Calculated properties

formula & system & method & remark & ΔQ relative to Ni self-diffusion (ΔE_m − E_b, vacancy mechanism, E_b > 0 for attraction) [eV] \\
\hline
Mg_Ni substitutional defect in amorphous Ni₅₀Zr₅₀ & mean over sites & PBEsol on r²SCAN geometries & the same calculation in r2SCAN missed its lab check; a learned potential made the glass; only 1 site gave a value; sites were chosen for an easy hop of the host's atom & -0.52 \\